Q: What does rev-vdW-DF2 give for WMoS$_2$Se$_2$ in P3m1 (+1.2% biaxial strain in the (0001) plane)?
A: The volume per atom is 20 Å^3/atom.

Task: estimate the PBE+D3(BJ) result for In$_4$Ga$_3$P$_6$As in Cm (remark: doubtful: it includes the strain energy of another functional's geometry).
Answer: E$_f$ -0.3 eV atom⁻¹